r2SCAN predicts that GdAgSb2 (space group P4/nmm) has a G of 35 GPa and an elastic modulus (E) of 90 GPa. PBE+U gives NiSeO4 (space group Cmcm) a site magnetic moment (max.) of 1.73 Bohr magnetons, a magnetisation μ0M of 0.00 T and a lowest energy among non-FM spin configurations, referenced to FM of -11 meV per magnetic atom.